DFT results

monoclinic gallium(III) oxide, complex of a hafnium-for-gallium substitution and interstitial oxygen, charge +1, on the Ga site with 6 O at 1.94 to 2.07 Å and the O site with 3 Ga at 1.84 to 1.94 Å, atom: Hf with 7 O at 2.03 to 2.18 Å, part of the defect by r2SCAN ΔSCF (remark: such values missed their lab check, which had only other elements; the frozen core may make Hf's shifts 10 to 20% too large) => core-level Hf 4f binding-energy shift (relative to Hf on Ga's site at charge +1) -0.03 eV, initial-state part of the Hf 4f shift (relative to Hf on Ga's site at charge +1) 0.02 eV, final-state (screening) part of the Hf 4f shift (relative to Hf on Ga's site at charge +1) -0.05 eV
baddeleyite-type hafnia, complex of a hafnium vacancy and lithium in an interstitial position, charge -1, atom: Hf with 6 O at 2.04 to 2.21 Å, 3.7 Å from the defect by PBEsol ΔSCF on r2SCAN geometries (remark: such values missed their lab check, which had only other elements; the frozen core may make Hf's shifts 10 to 20% too large) => core-level Hf 4f binding-energy shift (relative to the perfect crystal) -0.07 eV
HfO2/SiO2 on Si(110), Hf atom (bonded to 6 O at 1.97 to 2.34 Å and 1 H at 2.03 Å; bonded to the added H; 1.2 Å into the amorphous HfO2 from the SiO2/HfO2 interface nearest the channel's lower face) at interstitial H (charge -1; 0.6 Å into the amorphous SiO2 from the SiO2/HfO2 interface nearest the channel's lower face) in a stack by r2SCAN ΔSCF on HSE06 geometries (remark: atoms' shifts narrowly missed their lab check; one small model of the interface; without the defect, a final state kept from drawing electrons into an empty level; a final state kept from drawing electrons into an empty level; the frozen core made Hf's shifts 21% too large in test molecules) => core-level Hf 4f binding-energy shift (relative to the same atom without the defect) -0.62 eV
monoclinic HfO2(010) sandwiched between TiN(001) electrodes with an excess of 7.5 O atoms/nm², Hf atom (bonded to 5 O at 2.03 to 2.27 Å and 1 N at 2.05 Å; bonded to the added N; 3.0 Å into the monoclinic HfO2(010) from the electrode's outer plane) at N on O's site (1.5 Å into the monoclinic HfO2(010) from the electrode's outer plane) in a stack by PBEsol ΔSCF on r2SCAN geometries (remark: atoms' shifts narrowly missed their lab check; one small model of the interface; includes a wider rearrangement of the stack; the shift's zero is unsure by a few tenths of an eV; the frozen core made Hf's shifts 21% too large in test molecules) => core-level Hf 4f binding-energy shift (relative to the mean line 3 to 5.5 Å from the metal in the monoclinic HfO2(010) without the defect) -0.38 eV, initial-state part of the Hf 4f shift (relative to the mean line 3 to 5.5 Å from the metal in the monoclinic HfO2(010) without the defect) -0.17 eV, final-state (screening) part of the Hf 4f shift (relative to the mean line 3 to 5.5 Å from the metal in the monoclinic HfO2(010) without the defect) -0.21 eV
amorphous InGaZn4O7 capped with amorphous HfO2, Hf atom (bonded to 7 O at 1.96 to 2.43 Å; 1.9 Å from the defect's centre; 4.8 Å into the amorphous HfO2 from the interface) at an O vacancy (charge +2; 3.7 Å into the amorphous HfO2 from the interface) in a stack by r2SCAN ΔSCF on HSE06 geometries (remark: atoms' shifts narrowly missed their lab check; one small model of the interface; includes a wider rearrangement of the stack; atoms move off their sites; the defect has rebonded away from its first site; the frozen core made Hf's shifts 21% too large in test molecules) => core-level Hf 4f binding-energy shift (relative to the mean line inside the amorphous HfO2 without the defect) 0.56 eV
β-silicon nitride, complex of a hafnium-for-silicon substitution and antisite silicon on the nitrogen sublattice, charge +3, on the N site with 3 Si at 1.73 to 1.74 Å, atom: Hf with 6 N at 2.48 to 2.64 Å and 4 Si at 2.56 to 2.95 Å, part of the defect by PBEsol ΔSCF on r2SCAN geometries (remark: such values missed their lab check, which had only other elements; the frozen core may make Hf's shifts 10 to 20% too large) => core-level Hf 4f binding-energy shift (relative to Hf on Si's site at charge 0) 2.28 eV
HfO2-covered GaN(0001), Hf atom (bonded to 4 O at 2.07 to 2.12 Å and 3 N at 2.42 to 2.61 Å; 2.6 Å from the defect's centre; 0.8 Å into the amorphous HfO2 from the interface at the N face (000-1) of GaN) at an N dangling bond (backed by three Ga) (charge -1; 0.9 Å into the GaN from the interface at the N face (000-1) of GaN) in a stack by r2SCAN ΔSCF on HSE06 geometries (remark: atoms' shifts narrowly missed their lab check; one small model of the interface; the frozen core made Hf's shifts 21% too large in test molecules) => core-level Hf 4f binding-energy shift (relative to the same atom without the defect) -0.18 eV